First-principles data

Y2Pd6B (space group P4/mmm), neutral Pd vacancy (12-fold site), 36-atom cell, from the pure elements; HSE06 hybrid DFT (remark: doubtful: it includes the strain energy of another functional's geometry); E_f: 1.9 eV
intermetallic TiCoPtAl (space group I-4m2), Ti_{Al}^{×}, 32-atom cell, μi = μi(pure element); GGA-PBEsol; E_f: 0.9 eV
radium thorium nitride (RaThN2) (space group P63/mmc), V_{N}^{×}, 32-atom cell, μi = μi(pure element); r2SCAN meta-GGA; E_f: 2.9 eV
Cd2OS (space group Pnma), V_{S}^{×}, 32-atom cell, μi = μi(pure element); MACE-MPA-0 (machine-learned potential); E_f: 1.7 eV
PdTe2 (space group Pnma), neutral C interstitial, 24-atom cell, Te-rich; SG4 (remark: doubtful: it includes the strain energy of another functional's geometry); E_f: 3.6 eV
intermetallic W2IrRh (space group I4/mmm), V_{Ir}^{×}, 32-atom cell, μi = μi(pure element); HSE06 hybrid DFT (remark: doubtful: it includes the strain energy of another functional's geometry); E_f: 4.8 eV
lanthanum lead iodide (La2PbI2) (space group P-3m1), V_{Pb}^{×}, 35-atom cell, μi = μi(pure element); SevenNet-l3i5+D3(BJ) (machine-learned potential); E_f: 2.2 eV
intermetallic YCo3Ga2 (space group P6/mmm), V_{Y}^{×} (18-fold site), 36-atom cell, μi = μi(pure element); HSE06 hybrid DFT (remark: doubtful: it includes the strain energy of another functional's geometry); E_f: 4.0 eV
LuHCl, neutral H vacancy in a sheet, 24-atom cell, from the pure elements; optB88-vdW (remark: doubtful: it includes the strain energy of another functional's geometry); E_f: 0.8 eV
Ga6AlP5As2 (space group Cm), neutral As vacancy (site 2 of 2), 42-atom cell, from the pure elements; PET-OMat-S (machine-learned potential); E_f: 2.9 eV
ordered Sr0.5Ca0.5TiN2 (space group P4mm), Sr_{i}^{×}, 32-atom cell, μi = μi(pure element); HSE06 hybrid DFT (remark: doubtful: it includes the strain energy of another functional's geometry); E_f: 5.0 eV
ZrTi3Ge2 (space group I4mm), neutral Zr vacancy, 30-atom cell, from the pure elements; r2SCAN meta-GGA; E_f: 4.1 eV
La8As3P3N (space group R-3m), neutral P vacancy, 30-atom cell, from the pure elements; GGA-PBEsol; E_f: 3.3 eV
YIrPtSi2 (space group P4/nmm), neutral Si vacancy (4-fold site), 40-atom cell, from the pure elements; HSE06 hybrid DFT (remark: doubtful: it includes the strain energy of another functional's geometry); E_f: 1.6 eV
ordered Zr3In0.75Ga0.25 (space group P4/mmm), Zr_{In}^{×} (site 1 of 2), 32-atom cell, μi = μi(pure element); r2SCAN meta-GGA; E_f: 1.8 eV
lithium zinc nitride (Li4ZnN2) (space group R-3m), O_{i}^{×}, 28-atom cell, μi = μi(pure element); SCAN (remark: doubtful: it includes the strain energy of another functional's geometry); E_f: -0.9 eV
WMo3S6Te2 (space group P-6m2), neutral Mo interstitial, 36-atom cell, from the pure elements; DFT-LDA (remark: doubtful: it includes the strain energy of another functional's geometry); E_f: 2.3 eV
YSc2Al3N6 (space group P-3m1), neutral Al-on-Y antisite, 48-atom cell, from the pure elements; HSE06 hybrid DFT (remark: doubtful: it includes the strain energy of another functional's geometry); E_f: 1.0 eV
intermetallic AuCu2Sn3 (space group R-3c), V_{Sn}^{×}, 24-atom cell, μi = μi(pure element); r2SCAN meta-GGA; E_f: 1.3 eV
yttrium platinum germanide (YPt2Ge2) (space group P4/nmm), V_{Ge}^{×} (5-fold site), 30-atom cell, μi = μi(pure element); HSE06 hybrid DFT (remark: doubtful: it includes the strain energy of another functional's geometry); E_f: 2.3 eV
magnesium rhodium bismuth oxide (MgRh2BiO6) (space group R3), V_{O}^{×} (3-fold site), 40-atom cell, μi = μi(pure element); SevenNet-0 (machine-learned potential); E_f: 2.5 eV
magnesium zinc telluride (MgZn2Te3) (space group I-4m2), Mg_{Zn}^{×}, 30-atom cell, μi = μi(pure element); r2SCAN+D3(BJ)-ATM; E_f: -1.0 eV
titanium gallium carbide (Ti2GaC) (space group R-3m), C_{i}^{×}, 64-atom cell, μi = μi(pure element); r2SCAN meta-GGA; E_f: 1.2 eV
PbCdZn6Se8 (space group P-42m), neutral Zn vacancy (site 2 of 3), 32-atom cell, from the pure elements; MACE-MPA-0 (machine-learned potential); E_f: 1.5 eV